Calculated properties

A sheet of AgSbGa2S5 (+2% biaxial strain in its plane) was studied in r2SCAN, where its average in-plane stress (tensile positive) equals 2.409 N/m.